Calculated properties

thermal ALD of RuAl on Al/Ru-terminated RuAl(110) from Ru(Me-amd)2(CO)2, then AlH(CH3)2, doses: 10 Pa for 2 s then 100 Pa for 10 s, with 5 s purges, Me-amd: N,N'-dimethylacetamidinate by a mean-field microkinetic model on RPBE//rev-vdW-DF2 (worse than guessing on published processes) (remark: this model missed its lab check; the precursor already loosens a ligand as it lands; the model has no sink for the precursor's carbon, so any that stays limits growth; the cycles deposit an excess of the co-reactant's metal, with solid C favoured; the co-reactant alone keeps depositing its own metal) -> net growth per cycle (GPC) of Al at 200 °C 10 atoms/nm², net growth per cycle (GPC) of Ru at 200 °C 0.00 atoms/nm², net growth per cycle (GPC) of Al at 300 °C 390 atoms/nm², net growth per cycle (GPC) of Ru at 300 °C 0.00 atoms/nm², net growth per cycle (GPC) of Al at 400 °C 2100 atoms/nm², net growth per cycle (GPC) of Ru at 400 °C 0.00 atoms/nm²